rev-vdW-DF2 gives gaseous Ga(C6H14PSe2)3 (C6H14PSe2 has SMILES CC(C)P(=[Se])([Se-])C(C)C) (from the crystal with space group P21/c, 4 formula units per primitive cell) a dipole moment of 2.54 D and an average Ga-Se bond distance of 2.701 Å. HSE06-D3(BJ)//r2SCAN+rVV10 predicts that the reaction N-H* + PH2(tBu) → N-PH(tBu)* + H2 (PH2(tBu) = (tert-butyl)phosphine) on amorphous Si2N2O (1.7 NH2/nm², 3.4 OH/nm², 3.4 NH/nm²) (surface cell area 1.18 nm²) (remark: not checked against measurements; its edge-sharing tetrahedra may be unusually reactive; one patch of a glass that a learned potential made; the gaseous product is hardly bound there; the slab has a lower form) has an E(adsorbed products) − E(separated reactants) of -0.02 eV.